r²SCAN run on KSbO3 (space group R-3) finished: density = 4.51 g/cm³, energy above competing phases = 6 meV/atom, cohesive energy = 4.16 eV/atom
r2SCAN, of the electrons alone, at long wavelengths run on monoclinic K2NbO3(OH) (space group Cc) finished: refractive index = 1.921, birefringence = 0.236
r2SCAN+rVV10 run on trigonal Ca5Hf2Ta2N8 (space group P-3m1) finished: density = 7.46 g/cm³, energy above competing phases = 50 meV/atom, cohesive energy = 6.23 eV/atom, states at Fermi level = 0.28 per eV per atom
vdW-DF3-opt2 run on trigonal BiTeI (space group P3m1) finished: density = 6.78 g/cm³, energy above competing phases = -32 meV/atom [measured: density 6.91 g/cm³]
r²SCAN run on rhombohedral MgZn12 (space group R-3) finished: density = 7.02 g/cm³, energy above competing phases = 62 meV/atom, cohesive energy = 1.47 eV/atom, states at Fermi level = 0.28 per eV per atom
r²SCAN run on NaBrO2 (space group C2/c) finished: electronic permittivity = 3.12, lowest optical vibration at Γ = 67 cm⁻¹, highest vibration at Γ, with the longitudinal shift = 739 cm⁻¹
r2SCAN+rVV10 run on cubic BAs (space group F-43m) finished: largest Brillouin figure n⁷p²/ρv = 49.6 10⁻⁹ m² s/kg, change of the mean refractive index with pressure = -4.09 10⁻³ per GPa, largest stress-optic coefficient = 12.4 per TPa, largest acousto-optic figure of merit for longitudinal sound = 10.73 10⁻¹⁵ s³/kg
r2SCAN+rVV10 run on HfCuSiAs (space group P4/nmm) finished: magnetic moment = 0.00 μB/atom